First-principles data

| compound | space group | case | functional | mean nearest-neighbor separation [Å] | separation of the film's two opposite outermost atomic planes [Å] | shortest interatomic distance [Å] |
|---|---|---|---|---|---|---|
| Hf$_{2}$Mn$_{3}$Ge(10-10) slab | #194 | 4.3 Å thick film | DFT (PBEsol) | 2.401 | 3.298 | 2.058 |